According to r²SCAN, YSc2In2N5 (space group Imm2) (remark: doubtful) has a hole mass (harmonic mean over directions) of 0.476 m_e. According to r²SCAN, Ac2SeSBr2 (space group P-4m2, No. 115) has a hole mass (harmonic mean over directions) of 0.842 m_e. According to r²SCAN, MgBe4CdTe6 (space group P3, No. 143) has a hole mass (harmonic mean over directions) of 0.393 m_e, a highest zone-centre vibration of the computed cell of 464.7 cm⁻¹ and an energy of mixing from Be5CdTe6 and Mg5CdTe6 in the P31m structure of 42.36 meV/atom. At the GGA-PBEsol level, Sr3Zn3BiAs2H3 (space group R3) shows a hole mass (harmonic mean over directions) of 0.316 m_e, a shear modulus (Hill average) of 35.65 GPa, a Young's modulus (Hill average) of 86.77 GPa, a highest zone-centre vibration of the computed cell of 1234 cm⁻¹, an energy of mixing from SrZnBiH and SrZnAsH in the P3m1 structure of 9.682 meV/atom and a Poisson's ratio (Hill average) of 0.217. At the mTASK level, CdMg3Se3Te (space group R3m, No. 160) (remark: doubtful) shows a hole mass (harmonic mean over directions) of 0.579 m_e. At the TASK level, GeSn2S2Se4 (space group P3m1, No. 156) shows a hole mass (harmonic mean over directions) of 0.590 m_e. According to GGA-PBEsol, SrCaZn2Cl8 (space group I-4, No. 82) (remark: doubtful) has a hole mass (harmonic mean over directions) of 1.508 m_e. According to DFT-LDA, KYSSe (space group R3m, No. 160) has a hole mass (harmonic mean over directions) of 0.458 m_e. According to r²SCAN, BaSrY4O8 (space group F-43m) has a hole mass (harmonic mean over directions) of 1.605 m_e, a highest zone-centre vibration of the computed cell of 569.1 cm⁻¹ and an energy of mixing from BaY2O4 and SrY2O4 in the Fd-3m structure of 2.938 meV/atom. At the GGA-PBEsol level, HgIn2Te3Se (space group Cm, No. 8) shows a hole mass (harmonic mean over directions) of 0.487 m_e, a shear modulus (Hill average) of 14.32 GPa, a Young's modulus (Hill average) of 36.97 GPa, a highest zone-centre vibration of the computed cell of 188.9 cm⁻¹, an energy of mixing from HgIn2Se4 and HgIn2Te4 in the P-42m structure of 6.069 meV/atom and a Poisson's ratio (Hill average) of 0.291. At the GGA-PBEsol level, Fr2LuAgBr6 (space group Fm-3m, No. 225) shows a hole mass (harmonic mean over directions) of 0.616 m_e, a shear modulus (Hill average) of 9.90 GPa, a Young's modulus (Hill average) of 26.47 GPa, an elastic constant C11 of 41.50 GPa and an elastic constant C12 of 19.86 GPa. According to r²SCAN, Cd4Zn2SeS3Te2 (space group C2, No. 5) (remark: doubtful) has a hole mass (harmonic mean over directions) of 0.280 m_e. At the r²SCAN level, Zn3SSeTe (space group Cm) (remark: doubtful) shows a hole mass (harmonic mean over directions) of 0.297 m_e. According to r²SCAN, MgAg2SnS4 (space group P-42m, No. 111) has a hole mass (harmonic mean over directions) of 0.483 m_e. At the SG4 level, CsNaSn2Cl6 (space group R3, No. 146) shows a hole mass (harmonic mean over directions) of 1.113 m_e. According to GGA-PBEsol, ZnCdH2O2F2 (space group Pm, No. 6) has a hole mass (harmonic mean over directions) of 1.574 m_e, a shear modulus (Hill average) of 22.41 GPa, a Young's modulus (Hill average) of 62.48 GPa, a Poisson's ratio (Hill average) of 0.394 and a longitudinal speed of sound in a polycrystal of 4.998 km/s.